Computed values

We ran DFT-r2SCAN on B2 iron rhodium (Pm-3m) and found that its density ρ is 9.84 g/cm3, its formation energy ΔEcp relative to the most competing phases is -33 meV/atom, its cohesive energy (E_coh) is 5.29 eV per atom and its DOS(EF) is 0.86 per eV per atom.
We ran DFT-r2SCAN on AlPtBa (P213) and found that its density ρ is 7.29 g/cm3, its formation energy ΔEcp relative to the most competing phases is -38 meV/atom, its cohesive energy (E_coh) is 4.69 eV per atom and its DOS(EF) is 0.61 per eV per atom.
When Ga3Zr2 (Fdd2) is calculated with DFT-r2SCAN, the density ρ is 7.25 g/cm3, the formation energy ΔEcp relative to the most competing phases is -3 meV/atom, the cohesive energy (E_coh) is 4.67 eV per atom and the DOS(EF) is 0.46 per eV per atom.
When ScTe3 (P21/m) is calculated with rev-vdW-DF2, the density ρ is 6.07 g/cm3, the formation energy ΔEcp relative to the most competing phases is 73 meV/atom and the DOS(EF) is 0.37 per eV per atom.
When Na2ZrF6 (disodium hexafluorozirconate) (Pmn21) is calculated with DFT-PBEsol, the density ρ is 3.52 g/cm3.
We ran DFT-PBE on Ac3Sr (Pm-3m) and found that its density ρ is 6.86 g/cm3, its formation energy ΔEcp relative to the most competing phases is 50 meV/atom, its cohesive energy (E_coh) is 3.11 eV per atom and its DOS(EF) is 1.44 per eV per atom.
We ran r²SCAN+rVV10 on Cd2IrReB2 (P-3m1) and found that its density ρ is 12.53 g/cm3, its cohesive energy (E_coh) is 5.34 eV per atom and its DOS(EF) is 0.31 per eV per atom.
When Cu4La3Ge4 (Immm) is calculated with DFT-r2SCAN, the density ρ is 7.32 g/cm3, the formation energy ΔEcp relative to the most competing phases is 49 meV/atom, the cohesive energy (E_coh) is 4.53 eV per atom and the DOS(EF) is 0.28 per eV per atom.
We ran r²SCAN+rVV10 on InMo2Ta7 (Cmcm) and found that its density ρ is 14.55 g/cm3, its cohesive energy (E_coh) is 7.36 eV per atom and its DOS(EF) is 0.82 per eV per atom.
We ran BEEF-vdW on NaLa (P-3m1) and found that its density ρ is 3.60 g/cm3 and its DOS(EF) is 0.90 per eV per atom.
When Al6ReH (Cmcm) (nonmagnetic calculation) is calculated with DFT-r2SCAN, the density ρ is 5.08 g/cm3, the cohesive energy (E_coh) is 4.06 eV per atom and the DOS(EF) is 0.253 per eV per atom.
When Ni3Co5Th8Yb2 (Pmm2) is calculated with r²SCAN+rVV10, the density ρ is 11.35 g/cm3, the formation energy ΔEcp relative to the most competing phases is 16 meV/atom, the cohesive energy (E_coh) is 5.48 eV per atom and the DOS(EF) is 0.80 per eV per atom.
When Y2AsO2 (Cmce) is calculated with DFT-r2SCAN, the density ρ is 4.98 g/cm3, the formation energy ΔEcp relative to the most competing phases is 71 meV/atom and the cohesive energy (E_coh) is 6.35 eV per atom.
We ran r²SCAN+rVV10 on ThCr2Si2-type Pd2BaAs2 and found that its density ρ is 7.94 g/cm3, its formation energy ΔEcp relative to the most competing phases is 25 meV/atom, its cohesive energy (E_coh) is 4.29 eV per atom and its DOS(EF) is 0.42 per eV per atom.
When BiYO4 (C2/c) is calculated with r²SCAN+rVV10, the density ρ is 7.73 g/cm3, the formation energy ΔEcp relative to the most competing phases is 39 meV/atom and the cohesive energy (E_coh) is 5.29 eV per atom.
We ran BEEF-vdW on PtPd2Sc3Sm3 (P-62m) and found that its density ρ is 7.67 g/cm3 and its DOS(EF) is 1.30 per eV per atom.
When CsTi2SeS3 (R-3m) is calculated with DFT-PBE, the density ρ is 3.74 g/cm3, the formation energy ΔEcp relative to the most competing phases is 5 meV/atom, the cohesive energy (E_coh) is 4.69 eV per atom and the DOS(EF) is 0.51 per eV per atom.
When Mg2ScSm (Fm-3m) is calculated with DFT-r2SCAN, the density ρ is 3.92 g/cm3, the formation energy ΔEcp relative to the most competing phases is 19 meV/atom and the DOS(EF) is 1.11 per eV per atom.
When Ni2MgCa2 (R-3) is calculated with DFT-PBE, the density ρ is 3.37 g/cm3, the formation energy ΔEcp relative to the most competing phases is 64 meV/atom, the cohesive energy (E_coh) is 3.06 eV per atom and the DOS(EF) is 0.52 per eV per atom.
When Be4AuRh5 (P4/mmm) is calculated with DFT-r2SCAN, the density ρ is 10.71 g/cm3, the formation energy ΔEcp relative to the most competing phases is 49 meV/atom, the cohesive energy (E_coh) is 5.02 eV per atom and the DOS(EF) is 0.82 per eV per atom.
We ran DFT-r2SCAN on TaMgN2 (R-3m) and found that its density ρ is 9.34 g/cm3, its formation energy ΔEcp relative to the most competing phases is 95 meV/atom, its cohesive energy (E_coh) is 6.08 eV per atom and its DOS(EF) is 0.25 per eV per atom.
We ran r²SCAN+rVV10 on Ba2OTe (R-3m) and found that its density ρ is 5.72 g/cm3, its formation energy ΔEcp relative to the most competing phases is 264 meV/atom and its cohesive energy (E_coh) is 4.69 eV per atom.
When Ir2Ca2Ge (Immm) is calculated with DFT-PBE, the density ρ is 8.56 g/cm3, the formation energy ΔEcp relative to the most competing phases is 62 meV/atom, the cohesive energy (E_coh) is 5.01 eV per atom and the DOS(EF) is 0.58 per eV per atom.
When BeAu (Pm-3m) is calculated with DFT-PBE, the density ρ is 13.16 g/cm3, the formation energy ΔEcp relative to the most competing phases is 24 meV/atom, the cohesive energy (E_coh) is 3.51 eV per atom and the DOS(EF) is 0.24 per eV per atom.